Computed values

GGA-PBEsol predicts that the band of the O-H stretch of hydrogen-bonded OH bonded to Si (one mode per cell) at the reacting site after the step O-H* + Hf(MeCp)2Me(OMe) → O-Hf(MeCp)2Me* + MeOH on α-cristobalite SiO2(101) with 4.9 single silanols per nm² (1.6 nm² cell) (remark: the product may have lower forms) has a mean bond distance of the stretching bonds of 0.989 Å.